Compound; Space group; System; Theory; Remark; Result
GaSb₂; R-3m, no. 166; -; r2SCAN+rVV10; -; "shear modulus 16 GPa; Young's modulus 42 GPa"
Ir₄Ge₃; C2/m, no. 12; -; r2SCAN meta-GGA; -; volume 15.5 Å³/atom
MoN₂; P6₃/mmc, no. 194; -; r2SCAN meta-GGA; -; "density 7.26 g/cm³; energy above competing phases 30 meV/atom; cohesive energy 5.47 eV/atom"
CaAuGaO₄; C2/c, no. 15; -; r2SCAN meta-GGA; -; volume 12.4 Å³/atom
Au2AgGa; Pmma; -; DFT (PBEsol); -; formation energy -0.14 eV/atom
NaAgSiF6; P21/c; -; r2SCAN meta-GGA; -; formation energy -2.90 eV/atom
Sc₃InSe₆; I4₁/amd, no. 141; -; r2SCAN+rVV10; -; "density 4.64 g/cm³; energy above competing phases 23 meV/atom; cohesive energy 4.78 eV/atom"
MoSi; P4/nmm, no. 129; -; r2SCAN meta-GGA; -; formation energy -0.37 eV/atom
SrNi₂C₂; Pm, no. 6; -; r2SCAN meta-GGA; -; "largest atomic moment 0.83 μB; size of the spin polarisation at Fermi level 63 %"
SrFe2O5; Pm; -; r2SCAN+U; the magnetic order is undecided; magnetic moment 0.06 μB/atom
CsPF₆; F-43m, no. 216; -; r2SCAN meta-GGA; -; bulk modulus 8 GPa
PtSi₂P₄; P2/m, no. 10; -; r2SCAN+rVV10; -; magnetic moment 0.00 μB/atom
Mg₂HfVN₄; I-4m2, no. 119; -; r2SCAN meta-GGA; -; "largest atomic moment 0.80 μB; magnetisation 0.00 T; lead of parallel spins over the best other order -60 meV per magnetic atom"
MgMnScO₄; P4₃, no. 78; -; r2SCAN+U; the magnetic order is undecided; magnetic moment 0.21 μB/atom
Y2Zn2O5; Pnma; -; r2SCAN meta-GGA; -; formation energy -2.78 eV/atom
Ti₃Co₂NiCuIn; Pmm2, no. 25; -; r2SCAN meta-GGA; the magnetic order is undecided; "largest atomic moment 1.45 μB; magnetisation 0.00 T; size of the spin polarisation at Fermi level 0.00 %; lead of parallel spins over the best other order -3 meV per magnetic atom"
Cs₅BiH₂; Cmmm, no. 65; -; r2SCAN+rVV10; -; magnetic moment 0.00 μB/atom
Nb₂Mn₃Al; P6₃/mmc, no. 194; double counting: fixed, bands: pbesol, kelvin: 600; PBEsol+DMFT at 600 K with a fixed double counting, paramagnetic; -; "paramagnet's gap by DMFT 0.0 eV; mass enhancement by DMFT 2.56; electronic heat capacity coefficient γ by DMFT, per formula unit 73.2 mJ/(mol K²); paramagnet's largest lasting local moment along one axis by DMFT 1.34 μB; largest instantaneous local moment along one axis by DMFT 2.43 μB"
Cs₅Au₆; P4/mmm, no. 123; -; r2SCAN meta-GGA; -; "density 7.84 g/cm³; energy above competing phases 51 meV/atom; cohesive energy 2.48 eV/atom; states at Fermi level 0.09 per eV per atom"
Pt3InAs5; Pca21; -; r2SCAN+rVV10; -; magnetic moment 0.00 μB/atom
Sr₃Nb₂As₄; C2/c, no. 15; -; r2SCAN meta-GGA; -; formation energy -0.95 eV/atom
LaNiB; C2/m, no. 12; -; r2SCAN meta-GGA; -; volume 15.6 Å³/atom
Mg7Zn2Fe21O39N; Cm; -; HSE06 hybrid DFT; -; computed least direct gap 2.55 eV
Fe2GaO4; P4122; -; HSE06 hybrid DFT; -; volume 10.5 Å³/atom
Mn₂TiSn; Fm-3m, no. 225; -; r2SCAN meta-GGA; -; "density 7.07 g/cm³; energy above competing phases -36 meV/atom; cohesive energy 3.83 eV/atom; states at Fermi level 0.64 per eV per atom"
Co₁₃Ni₁₀B₆; Fm-3m, no. 225; -; r2SCAN meta-GGA; -; volume 9.6 Å³/atom
Zr5Pb3Si; P63/mcm; -; r2SCAN meta-GGA; -; "shear modulus 71 GPa; Young's modulus 175 GPa"
Zr₂O₂Te(001) surface; I4/mmm, no. 139; -; r2SCAN meta-GGA; -; surface energy 1.37 J/m2
CoNi₆Ga(001) surface; P4/mmm, no. 123; -; r2SCAN meta-GGA; -; surface energy 2.15 J/m2
Tl₂MoO₆; P2₁/c, no. 14; -; r2SCAN meta-GGA; -; volume 13.5 Å³/atom
Sr2O(O3); Cmcm; (111) surface; r2SCAN meta-GGA; -; work function 4.59 eV
SrCo2GeO6; C2/c; -; r2SCAN+U; -; formation energy -1.93 eV/atom